First-principles data

| compound | system | method | remark | transition-state energy difference between the inhibited and uninhibited surfaces (inhibited − uninhibited, each at its best site) [eV] |
|---|---|---|---|---|
| amorphous Al2O3 with 7.2 OH per nm² | reaction O-H* + MoF6 → O-MoF5* + HF at a full inhibitor layer of (dimethylamino)trimethylsilane (bound by SiMe3(NMe2) + H* → SiC3H9* + C2H7N; 2.7 per nm²), less one molecule per cell,, 1.11 nm² cell | r²SCAN+rVV10 | not checked against measurements; one patch of a glass that a learned potential made; the slab has a lower form | 0.34 |
| methylated amorphous SiO$_2$ as a model for SiOCH, with 2.8 Si–CH$_3$ nm⁻² and 1.4 OH nm⁻² | reaction O-H* + Ru(EtCp)(dmpd) → O-Ru(EtCp)* + Hdmpd (Ru(EtCp)(dmpd) = (2,4-dimethylpentadienyl)(ethylcyclopentadienyl)ruthenium) at a full inhibitor layer of acetic acid (bound by AcOH + OH* → C2H3O2* + H2O; 0.7 per nm²), 1.45 nm² supercell | r²SCAN+rVV10 | not checked against measurements; one patch of a glass that a learned potential made; the slab may have a lower form; the top may be a constrained point on the way into the layer | 0.42 |
| a-HfO$_2$ with 6.7 F/nm² | reaction MoO2Cl2 → MoO2Cl* + Cl* at a full inhibitor layer of butanethiol (bound by BuSH + F* → C4H9S* + HF; 4.2 per nm²), less one molecule per cell,, 1.19 nm² supercell | r²SCAN+rVV10 | not checked against measurements; an unconfirmed saddle; one patch of a glass that a learned potential made; the slab has a lower form | 0.85 |
| bare Cu(111) surface | reaction Ru(tmm)(CO)3 → Ru(tmm)(CO)2* + CO* (Ru(tmm)(CO)3 = tricarbonyl(trimethylenemethane)ruthenium) at a full inhibitor layer of 1,3-dimethylimidazol-2-ylidene (bound by IMe → C5H7N2* + ½ H2; 3.4 per nm²), less one molecule per cell,, 1.48 nm² supercell | r²SCAN+rVV10 | not checked against measurements; the inhibitors move aside, over an unknown barrier | 0.74 |